Computed values

| Formula | Case | Functional | Remark | Result |
|---|---|---|---|---|
| BPSG with an atomic ratio B:P:Si = 3:2:14 (modeled as Si28B6P4O75) | reaction P=O + NH3 → P(NH2)-OH of one molecule with one P=O bond, at one 1.45 Å bond picked as typical, with the attacked P bonded to O at 1.45, O at 1.57, O at 1.57 and O at 1.60 Å, and the double bond's O to 1 P | PBE0-D3(BJ) on r2SCAN+rVV10 geometries | barely checked against measurements; the glass is a bond-switching model; other bonds change too; probably about 0.2 eV too low, to judge by coupled cluster on molecules; includes the molecule's move from another atom, where it may react more easily | activation energy E_a from the lowest-energy pre-reaction state at the bond 1.20 eV |
| β-silicon carbide | Gd-for-C substitution, charge +3, Gd relaxed off the site, no free-carrier scattering, 1e20 defects/cm³ | HSE06 (partly with r2SCAN force constants) + T-matrix and Boltzmann transport | the same calculation in r2SCAN missed its lab check on dopants that give free carriers; the defect's scattering is probably a little low; may not be converged in the phonon mesh; from a small supercell, whose images affect the defect strongly | lattice thermal conductivity at 300 K with defect scattering from force-constant changes only 184 W m-1 K-1 |